PET-OMat-S (machine-learned potential) run on Y3NbRu4 (P4/mmm) finished: elastic constant C44 = 40.22 GPa, Hill-averaged Poisson ratio = 0.314, longitudinal acoustic velocity (polycrystalline average) = 4.919 km/s, polycrystalline shear wave velocity = 2.563 km/s, θ_D from elastic constants = 321.4 K